In the lab, unstrained AlCuO2 (delafossite, R-3m) shows a thermal conductivity of 3.5 W/(m K) (298 K, bulk material) and a thermal conductivity of 3.5 W/(m K) (298 K). When 2H delafossite AlCuO2 (-1% (11-20) biaxial strain) is calculated with r²SCAN, the lowest zone-center optical phonon frequency (negative if imaginary) is 70.71 cm^-1, the average lattice thermal conductivity at 300 K is 69.16 W/(m K), the in-plane (⊥ c) lattice thermal conductivity at 300 K is 60.94 W/(m K), the c-axis lattice thermal conductivity at 300 K is 85.59 W/(m K) and the isotropic average of the lattice thermal conductivity tensor at 300 K in the absence of isotopic disorder is 70.33 W/(m K).